DFT results

DFT-HSE06 predicts that a W dopant on a Zr site in m-ZrO$_{2}$ (charge +1, spin 1/2, about C1 symmetry, nucleus: O with 1 W at 1.95 Å and 2 Zr at 2.13 to 2.24 Å, 1.95 Å from the atom with the most spin) has a ¹⁷O principal hyperfine coupling constant (smallest in magnitude) of 4.78 MHz, a ¹⁷O A-tensor eigenvalue of intermediate magnitude of 6.42 MHz, a ¹⁷O A-tensor eigenvalue of largest magnitude of -10.1 MHz and an A$_{iso}$^core(¹⁷O) of 1.93 MHz.